First-principles data

adsorbed N2H4 on Me-amd-precovered (2.5 nm⁻²) Rh(111), 1.57 nm² cell, Me-amd: N,N'-dimethylacetamidinate | rev-vdW-DF2 | nearest surface Rh distance from adsorbate N 2.11 angstrom | r_max(N–H), adsorbate-internal bonds 1.04 angstrom | N–N bond distance in the adsorbate 1.45 angstrom